Simulation summary

- ordered Mg1.5Zn0.5SiO4 [R-3m]: MACE-MPA-0 (machine-learned potential) average volume per atom 10 Å³ per atom
- Ag9InSnBi [Amm2]: DFT-PBEsol theoretical bandgap 0.0 eV
- ZrSi3C4 [Pmm2]: rev-vdW-DF2 formation energy 0.5 eV per atom
- La2CH2 [I-4m2], at 6 GPa: DFT-r2SCAN volume strain ε_V -15.58 %
- Na2Cd3Te4 [P-43m]: optB88-vdW average volume per atom 36 Å³ per atom
- NbWS4, sheet, +1% biaxial strain in its plane: DFT-PBEsol electron work function 5.9 eV
- ordered Na0.8Li0.2Br [I4/mmm]: DFT-r2SCAN hole effective mass m_h* harmonically averaged over directions 1.281 m_0, Voigt–Reuss–Hill shear modulus 14.15 GPa, Hill-averaged Young's modulus 35.25 GPa, C11 40.66 GPa, C12 17.17 GPa
- IrMnSb [F-43m], in the NiMnSb lattice: DFT-PBEsol B_0 268 GPa